First-principles data

Formula & Space group & Theory & Average electron effective mass [mₑ] \\
\hline
rhombohedral Ag3 Cl6 Y1 & R-3 & r2SCAN+rVV10 & 0.39 \\
tetragonal Ba1 H8 Mg2 Os1 & P42/mmc & DFT (r2SCAN) & 0.67 \\
PaS3 & P21/m & r2SCAN+rVV10 & 5.60 \\
monoclinic Ge2 Li6 O7 & P21/c & DFT (r2SCAN) & 0.57 \\
orthorhombic Ag1 Cl4 Hg1 Li1 & Imma & DFT (r2SCAN) & 0.40 \\
RbAuPuSe3 & Cmcm & r2SCAN+rVV10 & 8.80 \\
monoclinic N9 O1 P1 & P21/c & r2SCAN+rVV10 & 4.70 \\
trigonal Ir1 O6 Si1 Sr1 & P312 & DFT (r2SCAN) & 2.30 \\
triclinic C10H14B2CdCl4N2O4 & P-1 & r2SCAN+rVV10 & 33.00 \\
rhombohedral Ba1 Cd2 O8 P2 & R-3 & DFT (r2SCAN) & 0.50 \\
trigonal Ag1 O8 Se2 Tl3 & P-3m1 & DFT (r2SCAN) & 0.64 \\
orthorhombic Cl1 Cu1 Hg1 S1 & Pbam & r2SCAN+rVV10 & 0.33 \\